Computed values

## c-boron nitride, B vacancy defect (VB), charge -2, spin 1/2, about C3v symmetry, nucleus: N with 3 B at 1.52 Å, with the most spin
PBEsol on HSE06 geometries results
remark: not a gapped ground state in this method
isotropic ¹⁴N hyperfine coupling a: 31.7 MHz
axial ¹⁴N hyperfine coupling b (A∥ = a + 2b): 22.8 MHz
quadrupole coupling eQVzz/h of ¹⁴N: 0.33 MHz
net spin on the atom (in its Voronoi cell): 0.433 electrons

## reaction Si(CH3)(OC(CF3)(CHC(CF3)(O)))* → hfac* + SiCH3* on Ir(111), hfac: hexafluoroacetylacetonate
rev-vdW-DF2 results
remark: this method missed its lab check
activation barrier from the adsorbed reactant: 0.59 eV

## Ca1 Ge2 Ni2 in I4/mmm
r²SCAN results
remark: not checked against measurements
share of the Fermi surface area (open sheets): 93 %
share of the Fermi surface area (closed hole pockets): 7 %

## melt-quenched amorphous InGaZnO4 (quench rate 270 K/ps), O atom (bonded to 1 In, 2 Ga and 1 Zn; 2.65 Å from the defect) at interstitial H (charge -1; as H on metal; nearest metals Zn at 1.7 Å, Zn at 1.7 Å, Zn at 2.4 Å, Zn at 2.5 Å and Zn at 3.0 Å)
HSE06 on r²SCAN geometries results
remark: such values missed their lab check; a learned potential made the glass; usually not the lowest form at this charge
quadrupole coupling C_Q of ¹⁷O: -2.43 MHz